Calculated properties

Within r2SCAN on r2SCAN+rVV10 geometries, a free-standing (111) film of 6 cation layers cut from polar orthorhombic (Pca21) HfO2 (polar axis c, with 1 × (OH⁻ added on the positive face and H⁺ added on the negative face), doped with 1 Si for Hf per 45 Å² cell, dopants in the outermost cation layer at the polarization's negative face) (remark: the same calculation in r2SCAN+rVV10 missed its lab check; includes a lasting rearrangement of the host) is found to have a segregation energy relative to the film center (negative = favorable) of -1.330 eV per Si.